DFT results

RPBE predicts that C on Si's site near Si on Ti's site in hexagonal Ti5Si3 (pentatitanium trisilicide) (P6_3/mcm) (single substitution at one Ti site, Wyckoff 4d) (remark: not checked against measurements; probably only metastable against splitting into two defects) has a formation energy relative to that of interstitial C next to a vacancy of Ti, vacancy on the 4d Ti site of -0.59 eV.